CrRhO3 [R-3] by r2SCANh => theoretical E_g 2.95 eV
Sr3V2O8 [R-3m] by HSE => theoretical E_g 5.29 eV; vs experimental value: optical gap = 3.85 eV (rhombohedral, fundamental absorption boundary, optical absorption)
LuBiO4 [C2/c] by HSE06+D3 => theoretical E_g 2.35 eV
MgSiO3 ilmenite by r²SCAN => theoretical E_g 7.10 eV; vs experimental value: MgSiO3 (enstatite, Pbca): band gap = 8.8 eV (300 K, normal-incidence specular reflectance)
Zn6SbIO12 [R-3] by HSE => theoretical E_g 3.18 eV
Pb2Ti5O12 [P2_1/m] by r2SCAN+U+rVV10 => theoretical E_g 2.95 eV
Ni3Ru3Al4Te2 [P-4m2] by HSE => theoretical E_g 0.00 eV
K2PdSe2 [Immm] by r²SCAN => theoretical E_g 1.03 eV
MgIn2SiN4 [Pmn2_1] by an optimally tuned hybrid with spin-orbit coupling => theoretical E_g 3.02 eV
CuSn2As3 [Cc] by HSE => theoretical E_g 0.00 eV
TlYThTe4 [P2/m] by r2SCAN+rVV10 => theoretical E_g 1.19 eV
LiTbSe2 [R-3m] by DD-r2SCANH (remark: 4f levels left out) => theoretical E_g 2.77 eV
Mg2TiO4 [Pnma] by DD-r2SCANH => theoretical E_g 7.70 eV
Sr3PbSe4 [I4/mmm] by DD-r2SCANH with spin-orbit coupling => theoretical E_g 1.74 eV
Sr2CaF6 [I4/mmm] by r²SCAN => theoretical E_g 7.62 eV
TlSrVO5 [C2/c] by HSE => theoretical E_g 3.47 eV
alpha-hexacelsian (BaAl2Si2O8) by DD-RSH-CAM with spin-orbit coupling => theoretical E_g 9.51 eV
CsSnTe2 [C2/m] by HSE => theoretical E_g 1.15 eV
Sr4GeTe2 [I-42d] by HSE => theoretical E_g 1.55 eV
NaLaVO4 [P4/nmm] by HSE => theoretical E_g 2.92 eV
stibioclaudetite (SbAsO3) [P2_1/c] by HSE06+D3 => theoretical E_g 4.46 eV
Hf6O11F2 [P-1] by HSE => theoretical E_g 5.85 eV
Be6SiCl4F12 [I-43m] by HSE => theoretical E_g 7.88 eV
CsTh4Al3Si7 [P-6m2] by r²SCAN => theoretical E_g 0.00 eV
KCu3WS4 [P2_1] by HSE => theoretical E_g 0.91 eV
CaTbScO4 [Pnma] by HSE (remark: 4f levels left out) => theoretical E_g 5.01 eV
Sr2CaGeI2 [C2/m] by HSE => theoretical E_g 0.98 eV
ε-Ti2N by r²SCAN => theoretical E_g 0.00 eV
Sr16Co7PdMo8O48 [P-1] by HSE => theoretical E_g 2.06 eV
Mg3HgSe4 [I-42m] by HSE => theoretical E_g 2.52 eV
Cu2Zn3Br8 [P-4] by r2SCAN+rVV10 => theoretical E_g 2.05 eV
Ca5V4O15 [P1] by r²SCAN => theoretical E_g 2.89 eV